First-principles data

Within MACE-MPA-0 (machine-learned potential), La3O in R-3c is found to have a shear modulus (VRH average) of 18.82 GPa, a polycrystalline Young's modulus (Hill) of 49.81 GPa, a C11 of 78.20 GPa, a C12 of 43.91 GPa, a C13 of 24.91 GPa and a C33 of 80.57 GPa. Cr3 N4 Nb4 W1 in Amm2 (+1% axial strain in the [100] direction) was studied in r²SCAN, where its a-axis length equals 3.065 Å, its b-axis lattice constant equals 6.038 Å, its unit cell dimension c equals 14.92 Å, its calculated density equals 9.230 g/cm^3, its mean distance to the closest neighbouring atom equals 2.094 Å and its shortest bond length from N to its first coordination sphere equals 2.025 Å. F6 N1 O2 V1 in Cmmm (at 0.5 GPa) was studied in DFT-LDA, where its calculated minimum direct band gap equals 3.316 eV. Within M06-HF, C3 Sc4 in I-43d is found to have a calculated energy gap of 5.21 eV.